Simulation summary

- Li2MnN2 (space group P-3m1, No. 164): r2SCAN+rVV10 computed smallest direct gap 1.44 eV
- MgBe2(PO4)2 (space group C2, No. 5): HSE06 computed smallest direct gap 7.64 eV, density 2.75 g/cm3
- Sc4I3Cl3 (space group Cm, No. 8): HSE06 computed smallest direct gap 1.07 eV
- Sr2SeCl2 (space group P-3m1): HSE06 computed smallest direct gap 4.70 eV
- calcite-type aluminium orthoborate: HSE06 computed smallest direct gap 8.06 eV
- elpasolite Rb2NaScF6: HSE06 computed smallest direct gap 9.38 eV
- Cs2LiScBr6 (space group Fm-3m, No. 225): HSE06 computed smallest direct gap 4.39 eV
- Tl2MnCr2O6 (space group Pnma, No. 62): r2SCAN+rVV10 computed smallest direct gap 0.45 eV
- Cr2VO6 (space group Pna21): r2SCANh computed smallest direct gap 0.64 eV, density 4.82 g/cm3
- Gd4O2N3H (space group R3m, No. 160): r2SCAN computed smallest direct gap 2.72 eV
- BeSiF6 (space group R-3, No. 148): r2SCAN computed smallest direct gap 9.66 eV
- CuNiO2 (space group C2/m, No. 12): HSE06 computed smallest direct gap 3.48 eV
- trigonal bismuth orthophosphate: r2SCAN computed smallest direct gap 5.00 eV
- Li2CaSiO4 (space group I-42m): r2SCAN computed smallest direct gap 6.73 eV
- CsBi(SO4)2 (space group P-3, No. 147): HSE06 computed smallest direct gap 6.09 eV
- PdTeS (space group P2_12_12_1, No. 19): r2SCAN+rVV10 computed smallest direct gap 0.89 eV